Calculated properties

formula	system	method	remark	⁶⁷Zn isotropic hyperfine interaction A$_{iso}$ [MHz]	axial hyperfine parameter b(⁶⁷Zn) (where A∥ = a + 2b) [MHz]
wurtzite ZnO	complex of a S substitutional on O and a Cu substitutional on Zn ($\mathrm{S_{O}}$–$\mathrm{Cu_{Zn}}$), charge +1, spin 1, about Cs symmetry, nucleus: Zn with 3 O at 1.94 to 1.95 Å and 1 S at 2.29 Å, 3.72 Å from the atom with the most spin, mean of 2 alike	DD-PBE0 on HSE06 geometries	the isotropic part lacks core polarization	-3.23	-0.53